{"compound": "adsorbate-free amorphous HfO₂", "system": "top Hf atom (originally bonded to 5 O) carrying 2 acnac (the surface has 2 H on its O atoms; acnac = 4-iminopent-2-en-2-olate), 1.19 nm² cell", "method": "r2SCAN+rVV10", "remark": "a state may be metastable; one patch of a glass that a learned potential made", "atoms-in-molecules (AIM) Bader charge of Hf [e]": 2.73, "Q_Bader(ligands, total) [e]": -1.36, "outward shift of the Hf atom [angstrom]": 0.34, "shortest bond distance from the Hf atom to the surface [angstrom]": 2.04, "remaining back-bond count of the Hf atom to the surface": 5}